Formula & Space group & System & Functional & n(589 nm) with SOC (for ħω < direct E$_{g}$) & Δn at 589 nm (with SOC, for hν < direct E$_{g}$) \\
\hline
RbCsBr$_{6}$ & I422, no. 97 & gap: HSE06, wavelength: 589, thickness: 500 & r2SCAN with spin-orbit coupling, by independent particles and with the shift to HSE06's gap, at 589 nm & 2.38 & 1.092 \\
Be$_{2}$Ba$_{7}$O$_{6}$Te$_{3}$ & R-3m, no. 166 & gap: HSE06, wavelength: 589, thickness: 500 & r2SCAN with spin-orbit coupling, by independent particles and with the shift to HSE06's gap, at 589 nm & 2.17 & 0.030 \\